First-principles data

crystal	symmetry	case	method	remark	result
Ni2Cl5F3	Cm	on the lattice of Pd2Cl5F3	GGA-PBEsol	-	mean nearest-neighbour distance 2.008 Å; mean radius of the first coordination shell around the nickel site 2.103 Å
hexagonal Y$_2$LaSi$_6$	P6/mmm	on the lattice of Ca2LaSi6	GGA-PBEsol	-	mean nearest-neighbour distance 2.602 Å; average Y-site bond length (12 nearest neighbors) 3.149 Å
tetragonal Mg$_3$RhCd$_2$	P4/mmm	on the lattice of Mg3RhAg2	GGA-PBEsol	-	mean nearest-neighbour distance 2.747 Å; average Cd-site bond length (14 nearest neighbors) 3.035 Å
ZnSe	P63mc	on the lattice of ZnS	r²SCAN	-	mean nearest-neighbour distance 2.333 Å; average Se-site bond length (4 nearest neighbors) 2.334 Å
tetragonal Ti$_2$Ru$_3$Al	P4/mmm	+3.6% biaxial strain in the (001) plane, other dimensions held	r²SCAN	-	mean nearest-neighbour distance 2.685 Å; shortest Al–X distance (X in the first shell) 2.689 Å; longest Al–X distance (X = first-shell neighbor) 2.689 Å
tetragonal CsKHgO$_2$	I4mm	on the lattice of CsRbHgO2	HSE	-	mean nearest-neighbour distance 2.318 Å; average K-site bond length (5 nearest neighbors) 3.045 Å
orthorhombic BN	Fmm2	+1.8% shear strain between [001] and [010]	r²SCAN+rVV10	-	mean nearest-neighbour distance 1.443 Å; shortest B–X distance (X in the first shell) 1.443 Å; longest B–X distance (X = first-shell neighbor) 1.444 Å
tetragonal IrRhPt$_{10}$	I4/mmm	+3% biaxial strain in the (001) plane, other dimensions held	r²SCAN	-	mean nearest-neighbour distance 2.800 Å; shortest Rh–X distance (X in the first shell) 2.757 Å; longest Rh–X distance (X = first-shell neighbor) 2.853 Å
trigonal SnSe	P3m1	+2.4% biaxial strain in the (0001) plane, other dimensions held	r²SCAN+rVV10	-	mean nearest-neighbour distance 2.768 Å; shortest Sn–X distance (X in the first shell) 2.768 Å; longest Sn–X distance (X = first-shell neighbor) 2.768 Å
trigonal CaYZn$_2$Ge$_2$	P$\bar{3}$m1	on the lattice of CaYCu2Ge2	GGA-PBEsol	-	mean nearest-neighbour distance 2.625 Å; average Zn-site bond length (3 nearest neighbors) 2.431 Å
tetragonal Hf$_3$ZrSn$_2$	P$\bar{4}$m2	-1.5% biaxial strain in the (001) plane, other dimensions held	r²SCAN	-	mean nearest-neighbour distance 2.890 Å; shortest Zr–X distance (X in the first shell) 2.887 Å; longest Zr–X distance (X = first-shell neighbor) 2.997 Å
rhombohedral Ca$_4$As$_2$HBr	R$\bar{3}$m	on the lattice of Sr4As2HBr	r²SCAN	-	mean nearest-neighbour distance 3.060 Å; average Ca-site bond length (6 nearest neighbors) 3.134 Å
trigonal In$_4$Al$_2$AsSb$_5$	P3m1	+2% biaxial strain in the (0001) plane, other dimensions held	r²SCAN	-	mean nearest-neighbour distance 2.738 Å; shortest As–X distance (X in the first shell) 2.661 Å; longest As–X distance (X = first-shell neighbor) 2.758 Å
Se	P3121	+1.5% shear strain between [11-20] and [0001]	rev-vdW-DF2	doubtful	mean nearest-neighbour distance 2.458 Å; shortest Se–X distance (X in the first shell) 2.458 Å; longest Se–X distance (X = first-shell neighbor) 2.459 Å
orthorhombic HfTi$_2$NbN$_4$	Pmm2	on the lattice of HfZr2NbN4	r²SCAN	-	mean nearest-neighbour distance 2.246 Å; average Ti-site bond length (6 nearest neighbors) 2.265 Å
orthorhombic KLiCu$_2$Br$_4$	I222	+1% uniaxial strain along [010], other dimensions held	HSE	-	mean nearest-neighbour distance 2.472 Å; shortest Cu–X distance (X in the first shell) 2.282 Å; longest Cu–X distance (X = first-shell neighbor) 2.675 Å
tetragonal PtNi$_2$Pb	I$\bar{4}$m2	on the lattice of PtNi2Ga	r²SCAN	-	mean nearest-neighbour distance 2.585 Å; average Pb-site bond length (12 nearest neighbors) 2.608 Å
trigonal Pt$_9$MgAl$_2$	P$\bar{3}$m1	on the lattice of Pt9Al2Ga	GGA-PBEsol	-	mean nearest-neighbour distance 2.714 Å; average Mg-site bond length (12 nearest neighbors) 2.755 Å
monoclinic Sr$_2$ZnNAs	P2$_1$/m	on the lattice of Ba2ZnNAs	r²SCAN	-	mean nearest-neighbour distance 2.338 Å; mean radius of the first coordination shell around the strontium site 2.744 Å
monoclinic Cu$_2$Ag$_5$	C2/m	on the lattice of Pt2Ag5	r²SCAN	-	mean nearest-neighbour distance 2.765 Å; average Cu-site bond length (12 nearest neighbors) 2.839 Å
monoclinic Al$_2$Cu$_2$S$_2$TeSe	Cm	on the lattice of Sc2Cu2S2TeSe	HSE	-	mean nearest-neighbour distance 2.383 Å; average Al-site bond length (9 nearest neighbors) 2.875 Å
trigonal NiSe$_2$	P$\bar{3}$m1	+2.4% biaxial strain in the (0001) plane, other dimensions held	r²SCAN+D3(BJ)	-	mean nearest-neighbour distance 2.409 Å; shortest Ni–X distance (X in the first shell) 2.409 Å; longest Ni–X distance (X = first-shell neighbor) 2.409 Å
Ti3N4	R-3m	on the lattice of Zr3N4	r²SCAN	-	mean nearest-neighbour distance 2.129 Å; mean radius of the first coordination shell around the titanium site 2.146 Å
rhombohedral Sr$_2$SbCl	R$\bar{3}$m	on the lattice of Sr2AsCl	HSE	-	mean nearest-neighbour distance 3.148 Å; average Sb-site bond length (6 nearest neighbors) 3.134 Å
zinc-blende SiGe	-	+2.4% shear strain between [001] and [110]	r²SCAN	-	mean nearest-neighbour distance 2.387 Å; shortest Si–X distance (X in the first shell) 2.387 Å; longest Si–X distance (X = first-shell neighbor) 2.415 Å
orthorhombic ScGa$_2$AlN$_4$	Amm2	+1.5% uniaxial strain along [100], other dimensions held	r²SCAN	-	mean nearest-neighbour distance 1.943 Å; shortest Sc–X distance (X in the first shell) 2.038 Å; longest Sc–X distance (X = first-shell neighbor) 2.076 Å
Li2BaGeSe2S2	Fmm2	on the lattice of Li2PbGeSe2S2	HSE	-	mean nearest-neighbour distance 2.427 Å; average Ba-site bond length (8 nearest neighbors) 3.212 Å
orthorhombic AlInBAs3	Pmn2_1	fixed InAlBP3 cell	r²SCAN	-	mean nearest-neighbour distance 2.205 Å; mean radius of the first coordination shell around the arsenic site 2.234 Å
hexagonal RbAcTe$_2$	P6$_3$/mmc	on the lattice of CsAcTe2	r²SCAN	-	mean nearest-neighbour distance 3.504 Å; average Rb-site bond length (6 nearest neighbors) 3.859 Å
monoclinic Hf$_3$GeO$_8$	C2/m	on the lattice of Ti3GeO8	r²SCAN	-	mean nearest-neighbour distance 1.899 Å; average Hf-site bond length (6 nearest neighbors) 2.008 Å
monoclinic K$_2$YBiS$_4$	P2/m	+2.25% uniaxial strain along [100], other dimensions held	HSE	-	mean nearest-neighbour distance 2.901 Å; shortest Y–X distance (X in the first shell) 2.780 Å; longest Y–X distance (X = first-shell neighbor) 2.795 Å
orthorhombic Ti$_3$HfC$_2$N$_2$	Cmmm	on the lattice of Ti3NbC2N2	r²SCAN	-	mean nearest-neighbour distance 2.142 Å; average Hf-site bond length (6 nearest neighbors) 2.201 Å